Task: estimate the r2SCAN result for an O atom (bonded to 3 In and 1 Ga; 3.75 Å from the defect) at an O vacancy (charge +2; the missing O was bonded to 2 In, 1 Ga and 1 Zn; nearest metals Ga at 2.2 Å, Zn at 2.4 Å, In at 2.4 Å, In at 3.0 Å and Zn at 3.4 Å) in amorphous InGaZnO4 (remark: such values missed their lab check; a learned potential made the glass).
Answer: quadrupole coupling C_Q of ¹⁷O -2.65 MHz and field-gradient asymmetry η 0.70

Q: What does HSE06 on r2SCAN geometries give for an O atom (bonded to 2 Ga and 1 Zn; 3.89 Å from the defect) at an O vacancy holding one H (charge +1; as H on metal; the missing O was bonded to 2 Ga and 1 Zn; nearest metals Ga at 2.0 Å, Ga at 2.0 Å, Zn at 2.9 Å, Ga at 3.2 Å and Ga at 3.3 Å) in amorphous In-Ga-Zn-O (In:Ga:Zn = 1:3:2) (remark: such values missed their lab check; a learned potential made the glass)?
A: The quadrupole coupling C_Q of ¹⁷O is 4.12 MHz.